Ba5Fe2SbO10 (space group I4/mmm) by PBE+U → lattice constant a 5.564 Å, lattice constant c 19.52 Å
Pb2SbNbO6 (space group Amm2) by GGA-PBEsol → lattice constant a 8.073 Å, lattice constant b 6.175 Å, lattice constant c 6.221 Å, density 7.765 g/cm³, mean distance to the nearest neighbour 2.065 Å